At the r²SCAN level, MgAgSb in F-43m, no. 216 shows a current spin polarisation (positive for majority spin) of 0.00 %, a smallest unscreened plasma frequency for any polarisation direction of 2.51 eV, a largest principal value of the plasma frequency tensor of 2.51 eV, a bulk resistivity times mean free path, ρ_0λ of 53.0 10⁻¹⁶ Ω m², a resistivity–mean free path product along the most favorable axis of 53.0 10⁻¹⁶ Ω m² and a product of bulk resistivity and mean free path along the least favourable axis of 53.0 10⁻¹⁶ Ω m².

According to r2SCAN+U, with HSE06's ε∞, Mg2NiNb2O8 in C2/c has a top of the phonon spectrum at Γ with the LO–TO correction applied of 868 cm^-1.

According to HSE06 with spin-orbit coupling where it matters, averaged at 300 K, over all directions, Ca4ZnO5 in I4, no. 79 has an average hole effective mass (HSE06) of 2.82 m₀.

At the r²SCAN level, the Sc3IrO (130) surface in Cmcm, no. 63 shows an E_surf of 1.28 J m-2.

At the Boltzmann equation in r2SCAN level, Cu2InAlSe4 in I-4, no. 82 shows a fraction of the phonon thermal conductivity carried by interband tunneling at 300 K (r2SCAN BTE) of 2.14 %, a κ_ph anisotropy (most conductive over least conductive direction) at T = 300 K in r2SCAN of 1.03, a κ_lat along the lowest-conductivity axis (T = 300 K, r²SCAN) of 5.07 W/(m·K), a mode-averaged phonon linewidth normalized by frequency at 300 K with the r2SCAN meta-GGA of 2.4 % and a κ_l,avg (300 K, phonon BTE, r2SCAN) of 5.12 W/(m·K).

According to r2SCAN+DMFT at 600 K with a fixed double counting, LaMn6Ge6 in Cmmm, no. 65 has a resistivity change with the assumed scattering rate scaled by 0.1 of 1 %, a paramagnetic-state power factor at 600 K from dynamical mean-field theory of 0.3 μW/(cm K²) and a κ_e(600 K) from paramagnetic DMFT of 6.3 W/(m·K).

According to PBEsol, Sc3Au4Ga7 in C2/m, no. 12 has a density ρ of 9.56 g cm⁻³, a formation energy ΔE_cp relative to the most competing phases of 34 meV per atom and a total DOS at the Fermi energy of 0.33 per eV per atom.

According to Meep, on r2SCAN, Pd2Te in Cmc2_1, no. 36 has a wire-grid polarisation extinction ratio for 365 nm light of 23.9 dB and a transmission of the wire grid at 365 nm of 65 %.